compound	symmetry	functional	result
rhombohedral Zn3Al2Se6	R3, No. 146	r2SCAN	rms displacement along one axis at 0 K (Zn) 0.049 Å; rms displacement along one axis at 0 K (Al) 0.053 Å; rms displacement along one axis at 0 K (Se) 0.043 Å
cubic tricesium antimonide	Fm-3m, No. 225	r²SCAN and r²SCAN+rVV10	highest polar longitudinal frequency 94 cm-1